Calculated properties

Formula	Space group	Functional	Result
Na4Ni5(PO4)2(P2O7)2	P21/c	r2SCAN+U	c-axis hole effective mass 2.7 m₀; hole effective mass along [010] 12 m₀
Ni6Cu5Zn	Immm	r2SCAN	dNN(Ni–Cu) 2.46 angstrom; dNN(Ni–Zn) 2.49 angstrom
Sn₂TlLiI₆	R3	r2SCAN+rVV10	principal component of the electric field gradient at the lithium site 0.00 ×10²¹ V/m²; principal component of the electric field gradient at the thallium site 1.42 ×10²¹ V/m²; EFG asymmetry parameter η at the Tl site 0.00
Pd₃FeSb₈	R3̄	r2SCAN	density of states at the Fermi level with spin-orbit coupling 0.28 per eV per atom